First-principles data

When a surface Hf atom (bonded to 6 O, and to O of the adsorbate; 1.6 Å below the adsorbate-free surface's top heavy atom) beside the adsorbed product of the step O-H* + O-Zr(OH)3* → (O)2Zr(OH)2* + H2O (earlier: ZrCl4 binds at O-H and loses Cl as HCl, then H2O replaces the grafted group's Cl with OH, releasing HCl (three times)) on surface-hydroxylated m-HfO2(-111) (2.3 OH_t and 2.3 OH_br per nm²) (coverage = 0.76/nm2) is calculated with r²SCAN+rVV10 (remark: the product may have lower forms), the minimum bond distance r_min(Hf–O) is 2.05 Å, the longest Hf–O bond length is 2.31 Å and the Hf–O(ads) bond length is 2.27 Å.